Simulation summary

Within SCAN, a Ge dopant on a Sb site (Ge_Sb) in BiSbSe3 in R3m, No. 160 (1 in 7) (remark: doubtful: it includes the strain energy of another functional's geometry) is found to have a substitution energy of 0.51 eV.